First-principles data

Q: What does r2SCAN+rVV10 give for a Si atom (in a molecule with no bond to the surface; bonded to 3 O and C) of intact adsorbed (3-aminopropyl)triethoxysilane on α-Al2O3 (0001) (hydroxylated, bridging OH: 15.3 nm⁻²) (coverage 0.73 per nm²)?
A: The silicon–oxygen bond length is 1.64 angstrom, the silicon–carbon bond length is 1.85 angstrom and the height above the topmost non-hydrogen atom of the adsorbate-free surface is 3.4 angstrom.